DFT results

r²SCAN+rVV10 run on Cs3GeF7 [Pm-3m] finished: E_f = -3.01 eV/atom
GGA-PBE run on Nb4N5 [I4/m] finished: E_f = -1.05 eV/atom